Calculated properties

compound, space group, theory, remark, result
tetragonal RbLiMnI4, I-4, r2SCAN+U, -, volume 42.8 A^3/atom
BaCaZn2Si2, P-6m2, r2SCAN, -, volumetric mass density 4.22 g/cm3; energy above the convex hull of competing phases 27 meV per atom; E_coh per atom 3.21 eV per atom; total density of states (TDOS) at EF 0.36 per eV per atom
orthorhombic CuNiBr4, Pmn21, r2SCAN+U+rVV10, the magnetic order is undecided, maximum local moment m_max 1.62 μB; spontaneous magnetization 0.00 T; magnetic energy difference ΔE = E_other − EFM (lowest-energy other order) -0.3 meV per magnetic atom
tetragonal Na2Mn2CuP2Cl, P4/nmm, r2SCAN+rVV10, -, volume 17.9 A^3/atom
hexagonal TiBe2 (titanium diberyllide), P6/mmm, r2SCAN, -, shear modulus 121 GPa; modulus of elasticity 278 GPa
TmIrPt2B, P4mm, PBE, -, volume 15.6 A^3/atom
orthorhombic Cs4CaCdSe4, I222, HSE06, -, calculated bandgap 3.09 eV
tetragonal TbRu2Si2, I4/mmm, PBE, -, E_form -0.90 eV per atom
monoclinic CeU2O7, Cm, r2SCAN+U, the magnetic order is undecided, maximum local moment m_max 0.89 μB; spontaneous magnetization 0.19 T; magnetic energy difference ΔE = E_other − EFM (lowest-energy other order) 0.0 meV per magnetic atom
Cs2PbI4, Fd-3m, PBE, -, magnetic moment 0.00 μB/atom
orthorhombic LaThTe2Cl3, Cmcm, r2SCAN+rVV10, -, volume 27.6 A^3/atom
tetragonal CdAu2F8, P422, r2SCAN, -, E_form -1.52 eV per atom
KCr4S8, P-6m2, PBEsol, -, magnetic moment 0.08 μB/atom
BGO (bismuth orthogermanate), -, "an optimally tuned hybrid (PBE-based, with a spin-orbit correction)", -, calculated difference between the minimum direct gap and the fundamental gap with the optimally tuned hybrid functional 0.05 eV
HgPtCl6, R3, r2SCAN+rVV10, -, volumetric mass density 5.05 g/cm3; E_coh per atom 2.61 eV per atom
cubic Na3LiCl4, Pm-3m, HSE06, -, calculated minimum direct energy gap 6.72 eV